| Crystal | Symmetry | Case | Functional | Remark | Result |
|---|---|---|---|---|---|
| BaSi | Cmcm | (100) surface, 7.4 Å film | optB88-vdW | - | density of states within about 0.2 eV of the Fermi level 0.745 states/eV per atom |
| MnP-type PW | Pnma, No. 62 | - | vdW-DF-C09 | - | density of states within about 0.2 eV of the Fermi level 0.387 states/eV per atom |
| tetragonal Al3Zr | - | (100) surface, 8.0 Å thick film | r²SCAN | - | density of states within about 0.2 eV of the Fermi level 0.493 states/eV per atom |
| SiZr2 | I4/mcm, No. 140 | (101) surface, 10.3 Å thick film | vdW-DF-cx | - | density of states within about 0.2 eV of the Fermi level 0.768 states/eV per atom |
| NbMo | - | (100) film, about 8 Å thick, with Ta for the outermost Mo | GGA-PBE | doubtful | density of states within about 0.2 eV of the Fermi level 1.031 states/eV per atom |
| VOClBr | Imm2 | sheet, 1 layer | PBE+D3(BJ) | - | density of states within about 0.2 eV of the Fermi level 0.343 states/eV per atom; spin polarisation near the Fermi level 99.96 %; largest spin moment on one atom 1.056 μB |
| perovskite O3TiY | - | (001) surface, 7.8 Å thick film | DFT-LDA | - | density of states within about 0.2 eV of the Fermi level 0.607 states/eV per atom |
| CTa2 | - | (10-10) surface slab, about 8 Å thick, with titanium in place of the outermost tantalum | GGA-PBEsol | - | density of states within about 0.2 eV of the Fermi level 0.778 states/eV per atom; spin polarisation near the Fermi level 31.84 % |
| CSn | P3m1, No. 156 | (11-20) surface, 5.4 Å thick film | DFT-LDA | - | density of states within about 0.2 eV of the Fermi level 0.454 states/eV per atom |
| ordered Hf1.5Ti0.5CN | P4mm, No. 99 | (110) surface, 6.8 Å thick film | GGA-PBE | - | density of states within about 0.2 eV of the Fermi level 0.254 states/eV per atom |
| delta′-NbN | P63/mmc | - | r²SCAN | - | density of states within about 0.2 eV of the Fermi level 0.174 states/eV per atom; mean Fermi velocity 4.848 10⁵ m/s |
| CNNb2 | P3m1, No. 156 | (11-20) surface, 6.5 Å thick film | GGA-PBEsol | - | density of states within about 0.2 eV of the Fermi level 0.541 states/eV per atom |